DFT results

Within DFT (PBEsol), CuPbO2 (Cmmm) is found to have a softest optical mode frequency at q = 0 (negative if unstable) of -40.96 cm⁻¹.
Within MACE-MPA-0 (machine-learned potential), Ni2PdCo3 (P3m1) is found to have a softest optical mode frequency at q = 0 (negative if unstable) of 72.96 cm⁻¹.
Within MACE-MPA-0 (machine-learned potential), NbTaB3 (Amm2) (uniaxial [010] strain of +1.5%) is found to have a strain-induced change in total energy of 2.179 meV/atom and a σ (uniaxial, tension positive) of 4.541 GPa.
In the lab, PbTe (Fm-3m) shows a shear modulus of 21.1 GPa (300 K, ultrasonic pulse-echo), a Young's modulus of 56 GPa (cubic, 293 K, polycrystal average from single-crystal data), a C11 of 107.95 GPa (single crystal, 303.2 K), a C12 of 7.64 GPa (single crystal, 303.2 K) and a C44 of 13.22 GPa (altaite, 298 K). Within r2SCAN+rVV10, rock-salt lead telluride is found to have a G_VRH of 27.32 GPa, a VRH Young's modulus of 68.06 GPa, a C11 of 123.3 GPa, a C12 of 5.21 GPa and a C44 of 15.35 GPa.
Within EV93, Mg3Cd3Se4Te2 (P3m1) is found to have a directionally averaged hole effective mass (harmonic mean) of 0.409 m_e.
TaCo2Al3 (P4/mmm) was studied in SevenNet-0 (machine-learned potential), where its heat of formation equals -0.53 eV atom⁻¹.
Ru4Nb4CN3 (Amm2) was studied in PET-MAD-S 1.6 (machine-learned potential), where its mean atomic volume equals 12.0 Å³ per atom.
Within Stillinger-Weber (force field), ordered Hg0.75Cd0.25S0.5Se0.5 (Cmm2) (remark: without LO-TO splitting) is found to have a maximum zone-center phonon frequency (no LO-TO splitting) of 347 cm⁻¹.
Within DFT (PBEsol), RuMnSc10 (P-1) (remark: doubtful: the average over energy may be far from the value at the Fermi level itself, and can even change the other way) is found to have a density of states within about 0.4 eV of the Fermi energy of 1.353 states/eV per atom.
RuNiF6 (P312) (uniaxial [1-100] strain of -2%) was studied in DFT (r2SCAN), where its unit cell dimension a equals 4.750 Å, its lattice parameter c equals 4.639 Å, its density ρ equals 4.955 g/cm^3, its nearest-neighbor distance averaged over all atoms equals 1.940 Å, its minimum first-shell coordination distance d_min of Ru equals 1.933 Å and its d_max from Ru to its first coordination shell equals 1.935 Å.
Within r2SCAN+SOC, CoFe2 (I4/mmm) is found to have a magnetic moment per atom of 2.44 Bohr magnetons per atom.
YKCs2Br6 (Fm-3m) was studied in GLLB-SC, where its calculated minimum direct band gap equals 7.656 eV.